Simulation summary

SiO2 on Si(001) (model 2), Si atom (bonded to 1 O at 1.66 Å and 3 Si at 2.33 to 2.47 Å; 1.4 Å from the defect's centre; 0.3 Å into the amorphous SiO2 from the interface) at an O vacancy (charge 0; 1.4 Å into the amorphous SiO2 from the interface) in a stack | HSE06 ΔSCF (remark: atoms' shifts narrowly missed their lab check; one small model of the interface; the frozen core made Si's shifts 12% too large in test molecules) | change in the same atom's Si 2p binding energy on introducing the defect -0.61 eV